Compound; Space group; Case; Method; Remark; Formation energy per atom [eV atom⁻¹]
Al1 Co3 Hf3 In2 Ir3; Imm2; -; PBEsol; -; -0.57
OsIn3; P42/mnm; -; PBEsol; -; 0.02
Al1 Ca4 Ga2; R-3m; -; LDA; doubtful: it includes the strain energy of another functional's geometry; -0.31
Ca2 Ga1 Pd2; C2/c; -; BEEF-vdW; doubtful: it includes the strain energy of another functional's geometry; -0.75
Mg4BC; P3m1; -; PBEsol; -; 0.07
Hf2 Nb1 S8 Sn1; P2/m; isolated sheet, 1L; r²SCAN+D3(BJ); -; -1.28
Y2Sc5N7; C2/m; -; LDA; doubtful: it includes the strain energy of another functional's geometry; -2.27
Br3 Fr1 Sn1; Pm-3m; -; rev-vdW-DF2; doubtful: it includes the strain energy of another functional's geometry; -1.44
F4 O2 Rb2 Te1; C2/m; -; PBEsol; -; -2.08
P1 Pd1 Sr1; P2₁3; -; PET-OMat-S (machine-learned potential); -; -1.00
Sr2Pd4InGa; C2/c; -; LDA; doubtful: it includes the strain energy of another functional's geometry; -0.68
IrPt; I41/amd; -; PET-MAD-S 1.6 (machine-learned potential); -; 0.07
Al2SiSe; I-42d; -; MS-PBEl; doubtful: it includes the strain energy of another functional's geometry; -0.32
Ge2 H3 In3 Sn1 Sr3; R3; -; PET-OMAD-S+D3(BJ) (machine-learned potential); -; -0.47
Ba2 Cu2 S5 Th1; C2/m; -; r²SCAN+SOC; doubtful: it includes the strain energy of another functional's geometry; -1.83
La3 Ni2 Si3; Cmcm; -; LDA; doubtful: it includes the strain energy of another functional's geometry; -0.64
Ba2 N3 Nb1; C2/c; -; PET-MAD-S 1.6 (machine-learned potential); -; -1.30
Ag2 As1 Se4 Zn1; I-4; -; BEEF-vdW; doubtful: it includes the strain energy of another functional's geometry; -0.17
SnTe3; P4/nmm; -; PBEsol; -; -0.12
Ba2 Ni1 P8 Pd3; P-4m2; -; PET-OMat-S (machine-learned potential); -; -0.66
Nb1 Ru3; P6₃/mmc; -; SevenNet-l3i5 (machine-learned potential); -; -0.13
Hf5 Ru6 Zr1; Cmmm; -; optB88-vdW; doubtful: it includes the strain energy of another functional's geometry; -0.84
C1 Ge4 Si9; Cm; -; HSE06; -; 0.12
Ba4 Ga6 Pb1 Pt4 Sn1; P1; -; N12; doubtful: it includes the strain energy of another functional's geometry; -0.64
Cu6ZnCdSn4O12; I4mm; -; BEEF-vdW; doubtful: it includes the strain energy of another functional's geometry; -0.79
Rh1 Sc3 Si2 Y3; P-62m; -; LDA; doubtful: it includes the strain energy of another functional's geometry; -0.68
HfCoGe; Pnma; -; MS1; doubtful: it includes the strain energy of another functional's geometry; -0.71
Ag1 Cs3 K2 Sb2; R-3m; -; SevenNet-l3i5 (machine-learned potential); -; -0.41
Au1 Ni1 Pd1 Sn2; P3m1; -; MACE-MPA-0 (machine-learned potential); -; -0.29
Au1 Bi1 In1; P3m1; -; PBEsol; -; -0.13
Se3 V2; C2/m; isolated sheet, 1L; rVV10; -; -0.55
Hf3 Pd2 Ti1; P4mm; -; r²SCAN+SOC; doubtful: it includes the strain energy of another functional's geometry; -0.49